DFT results

r²SCAN predicts that an In atom (bonded to 6 O; 3.54 Å from the defect) at interstitial H (charge -1; as a hydroxyl; nearest metals Zn at 2.4 Å, Ga at 2.6 Å, In at 2.6 Å, In at 2.9 Å and Zn at 3.2 Å) in InGaZnO4 in the amorphous phase (remark: such values missed their lab check, which had only other elements; a learned potential made the glass; it may ionize in a larger cell; metals trap two of the electrons, and in HSE06 such forms are almost never as stable as charge +1; includes a lasting rearrangement of the glass) has a C_Q(¹¹⁵In) of -155 MHz and a ηQ of 0.37.